{"formula": "CdNaRbO₂", "sg": "#12", "xc": "HSE06 hybrid DFT", "calculated band gap E_g [eV]": 2.35}
{"formula": "Cu4Si2S4TeSe", "sg": "Cm", "xc": "GW (G0W0 from r2SCAN)", "calculated band gap E_g [eV]": 1.09}
{"formula": "Ba₂SCl₂", "sg": "#164", "xc": "optB88-vdW", "VRH shear modulus G [GPa]": 15.03, "Hill-averaged Young's modulus [GPa]": 39.52, "elastic constant C11 [GPa]": 55.28, "elastic constant C12 [GPa]": 29.88, "elastic constant C13 [GPa]": 27.86}
{"formula": "Ac2NOCl", "sg": "P3m1", "xc": "DFT (PBEsol)", "one-third of the trace of the high-frequency dielectric tensor": 5.055, "long-wavelength index of refraction (isotropic average)": 2.248, "birefringence n_∥ − n_⊥ relative to the optic axis": -0.057}
{"formula": "cinnabar (HgS)", "sg": "#154", "experimental value": "band gap = 2.0 eV (α (cinnabar, hexagonal))", "xc": "vdW-DF-C09", "calculated minimum direct energy gap [eV]": 0.679}
{"formula": "LiSrRhF6", "sg": "P312", "xc": "HSE06 hybrid DFT", "remark": "doubtful", "directional harmonic mean hole mass ⟨1/m_h*⟩⁻¹ [mₑ]": 6.697}
{"formula": "B₂NP", "sg": "#156", "case": "pressurized to 16 GPa", "xc": "DFT (PBEsol)", "lowest Γ-point phonon frequency excluding acoustic modes (imaginary reported as negative) [cm^-1]": 258.4}
{"formula": "Ni₂SrSi", "sg": "#59", "xc": "PET-OMat-S (machine-learned potential)", "lowest Γ-point phonon frequency excluding acoustic modes (imaginary reported as negative) [cm^-1]": 58.94}
{"formula": "ordered Sn₀.₃₇₅Si₀.₆₂₅", "sg": "#160", "case": "pressurized to 2 GPa", "xc": "r2SCAN meta-GGA", "ΔV/V_0 [%]": -2.685}
{"formula": "Au₂Rb₂Cs₂HCl", "sg": "#10", "xc": "PET-OMat-S (machine-learned potential)", "VRH shear modulus G [GPa]": 5.30, "Hill-averaged Young's modulus [GPa]": 13.46, "ω_max(Γ) of the simulation cell [cm^-1]": 470.1, "formation energy referenced to the P2/m phases of Cs₄Au₂HCl and Rb₄Au₂HCl [meV/atom]": 3.067, "VRH Poisson's ratio": 0.270, "polycrystalline longitudinal elastic wave velocity v_l [km/s]": 1.982}
{"formula": "InLiNa₂Br₂Cl₄", "sg": "#1", "case": "-0.8% uniaxial strain parallel to [100]", "xc": "DFT (PBEsol)", "V/N [Å^3/atom]": 26.3}
{"formula": "GaYBAs₃", "sg": "#20", "xc": "DFT (PBEsol)", "V/N [Å^3/atom]": 21.2}
{"formula": "WC-type NbN", "case": "pressurized to 5 GPa", "experimental value": "NbN (δ, cubic, Fm-3m) at ambient pressure: band gap = 0 eV (a metal, no gap)", "xc": "r2SCAN+rVV10", "calculated band gap E_g [eV]": 0.00}
{"formula": "ordered Ba₀.₇₅Sr₀.₂₅C₂", "sg": "#5", "case": "[100]–[010] shear strain: +1.8%", "xc": "PET-OMAD-S+D3(BJ) (machine-learned potential)", "strain energy per atom [meV/atom]": 0.736, "shear component of the stress tensor [GPa]": 0.598}
{"formula": "GeHf₂Te₃", "sg": "#164", "xc": "DFT (PBEsol)", "calculated band gap E_g [eV]": 0.00}
{"formula": "AlAgSeTe", "sg": "#24", "xc": "DFT (PBEsol)", "m_e* [mₑ]": 0.11}
{"formula": "Nowotny–Juza ZnLiAs", "case": "pressurized to 4.5 GPa", "experimental value": "ZnLiAs (zincblende, F-43m) at ambient pressure: static permittivity = 10", "xc": "DFT (PBEsol)", "remark": "doubtful", "ε_s": 15.8}
{"formula": "LuRuSn", "sg": "P4/nmm", "xc": "r2SCAN meta-GGA", "ρλ figure of merit for c-axis transport [10⁻¹⁶ Ω m²]": 25.93}
{"formula": "L12 Cu₃Al", "xc": "HSE06 hybrid DFT", "calculated band gap E_g [eV]": 0.00}
{"formula": "MoF5", "sg": "C2/c", "xc": "PBEsol+DMFT", "highest long-lived on-site d-electron moment in the paramagnetic (PM) phase [Bohr magnetons]": 0.910, "largest instantaneous d-shell moment m_inst [Bohr magnetons]": 1.505}
{"formula": "ZrB", "sg": "Cmcm", "xc": "BEEF-vdW", "DOS within ~0.4 eV of E_F [states/eV per atom]": 0.662}
{"formula": "cubic perovskite SnBaO₃", "experimental value": "electronic permittivity = 3.3 (cubic perovskite, single crystal), refractive index = 2.35 (single crystal, at 355 nm, melt-grown, ellipsometry)", "xc": "AM05", "remark": "doubtful", "one-third of the trace of the high-frequency dielectric tensor": 4.837, "long-wavelength index of refraction (isotropic average)": 2.199}
{"formula": "scheelite-type WBaO₄", "case": "pressurized to 6 GPa", "xc": "PET-OMat-S (machine-learned potential)", "V/N [Å^3/atom]": 16.1}
{"formula": "Zr2IrNi3", "sg": "R-3m", "xc": "r2SCAN meta-GGA", "remark": "without LO-TO splitting", "highest Γ-point phonon frequency [cm^-1]": 325}
{"formula": "cubic perovskite BaMoO3", "sg": "Pm-3m", "case": "+1.2% biaxial strain in the (001) plane", "xc": "HSE06 hybrid DFT", "remark": "without LO-TO splitting", "highest Γ-point phonon frequency [cm^-1]": 578}
{"formula": "ZrSr₆O₈", "sg": "#225", "case": "+4.5% uniaxial strain parallel to [111]", "xc": "CAM-B3LYP", "calculated minimum direct energy gap [eV]": 8.111}
{"formula": "ordered Ga₀.₅Al₀.₂₅In₀.₂₅As₀.₇₅Sb₀.₂₅", "sg": "#8", "case": "+2% equibiaxial strain in (100), other strain components zero", "xc": "HSEsol+SOC", "calculated minimum direct energy gap [eV]": 0.626, "strain energy per atom [meV/atom]": 10.22, "average in-plane normal stress (+ tensile, − compressive) [GPa]": 3.120}
{"formula": "AgGeP", "sg": "#160", "xc": "r2SCAN meta-GGA", "calculated band gap E_g [eV]": 0.94}
{"formula": "Sn₂AgMgSr", "sg": "#119", "case": "+3% uniaxial strain parallel to [001]", "xc": "AM05", "DOS within ~0.2 eV of E_F [states/eV per atom]": 0.223, "strain energy per atom [meV/atom]": 5.181, "uniaxial normal stress (compression negative) [GPa]": 2.083}
{"formula": "Ga₆Sc₂HfLa₃", "sg": "#65", "xc": "HSE06 hybrid DFT", "formation energy from the elements [eV/atom]": -0.58}
{"formula": "In₂LiPS₂", "sg": "#119", "xc": "r2SCAN meta-GGA", "directional harmonic mean hole mass ⟨1/m_h*⟩⁻¹ [mₑ]": 0.430}
{"formula": "Ge₅C₃", "sg": "#160", "xc": "DFT (PBEsol)", "DOS within ~0.2 eV of E_F [states/eV per atom]": 0.177}